Calculated properties

With r2SCAN+rVV10, we obtain for BaTe2(101) with a PbS(110) overlayer a work of separation of 0.73 J m⁻², a shortest nearest-neighbour distance across the interface of 2.48 Å and an interface dipole of 0.20 eV. With r2SCAN+rVV10, we obtain for P42/mnm CoF2(101) on R3m MoS2(0001) a work of separation of 0.37 J m⁻², a shortest nearest-neighbour distance across the interface of 2.89 Å and an interface dipole of 0.33 eV. With r2SCAN+rVV10, we obtain for SrCl2(110) with a SrWO4(112) overlayer a work of separation of 0.64 J m⁻², a shortest nearest-neighbour distance across the interface of 2.55 Å and an interface dipole of 0.30 eV. Calculations on YPtSb(110) with a SnO2(100) overlayer with r2SCAN+rVV10 yield a work of separation of 1.92 J m⁻², a shortest nearest-neighbour distance across the interface of 2.04 Å and an interface dipole of 2.05 eV. With r2SCAN+rVV10, we obtain for HoMg(100) with a Ti5Se4(110) overlayer a work of separation of 1.68 J m⁻², a shortest nearest-neighbour distance across the interface of 2.77 Å and a work function difference (Ti5Se4 minus HoMg) of 0.51 eV. Calculations on monoclinic HfO2(11-1) with an YTaO4(11-1) overlayer with r2SCAN+rVV10 yield a work of separation of 2.12 J m⁻², a shortest nearest-neighbour distance across the interface of 1.93 Å and an interface dipole of -0.11 eV. With r2SCAN+rVV10, we obtain for F-43m ZnS(100) on I4/mmm Ba4Sb2O(001) a work of separation of 1.44 J m⁻², a shortest nearest-neighbour distance across the interface of 2.53 Å and an interface dipole of 0.80 eV. Calculations on Cr3C(010) with a LaGa2(0001) overlayer with r2SCAN+rVV10 yield a work of separation of 3.86 J m⁻², a shortest nearest-neighbour distance across the interface of 2.44 Å and a work function difference (LaGa2 minus Cr3C) of -0.53 eV.